At the RPBE-D3//r²SCAN+rVV10 level, AlMe3/Si(111):Cl with one Cl on every top Si atom (coverage 0.87 per nm², reacted: split into AlC2H6Cl (with Cl from the surface, unbound) and CH3 (on Si), 1 Al-C bond opened) (remark: not checked against measurements; counts from the monomer, though the vapour can be largely dimers; other products may be lower) shows an adsorption energy of the reacted state relative to the gas-phase molecule (negative if exothermic) of -1.37 eV. According to DFT (r2SCAN), an O atom (bonded to 2 Hf at 2.00 to 2.05 Å and 1 Ti at 2.02 Å; 2.0 Å into the amorphous HfO2 from the electrode's outer plane) in a stack of Ti$_{3}$AlC(001)–amorphous HfO$_{2}$–Ti$_{3}$AlC(001) junction (remark: one small model of the interface; the stack's own moments are left out) has a ground-state Bader charge of O of -1.37 e and an electron gain on the core-hole atom in bands within about 1 eV of the Fermi level of -0.01.